DFT results

body-centered cubic Mo (3 1 1), 6.6 Å slab
functional: GGA-PBEsol
D(E) averaged from about 0.2 eV below to about 0.2 eV above E_F: 0.946 states/eV per atom